| Compound | System | Functional | Remark | Result |
|---|---|---|---|---|
| cyclo[CCCCCH(O)CH](ads) on Mo(110) | - | rev-vdW-DF2 | this method missed its lab check | E$_{form}$ (ref. H$_2$O(g), CH$_4$(g), H$_2$(g)) 6.27 eV |
| Al/Rh-terminated RhAl(110) with adsorbed AlHF | - | r²SCAN+rVV10//rev-vdW-DF2 | the same calculation in rev-vdW-DF2 missed its lab check; a bond is so stretched that an adsorbate may be little more than its pieces | formation energy relative to Al(s) and HF(g) -3.45 eV |
| substitutional chlorine impurity (Cl_O) in low-density (5.24 g cm⁻³) amorphous InGaZnO$_4$ | O site, originally CN = 3 with r(O–Ga) = 1.81, 1.86 Å and r(O–Zn) = 2.00 Å, E$_C$ − E$_F$ = 0, w.r.t. ½Cl$_2$ and ½O$_2$ | HISS | a learned potential made the glass; not checked against measurements; one site in one model | E$_f$ (q = +1) 2.11 eV |
| Si-terminated IrSi(011) slab (axes b < a < c) carrying adsorbed CH$_2$CHCH | - | r²SCAN+rVV10//rev-vdW-DF2 | the same calculation in rev-vdW-DF2 missed its lab check | formation energy ΔE$_f$ with respect to gaseous CH$_4$ and H$_2$ 2.49 eV |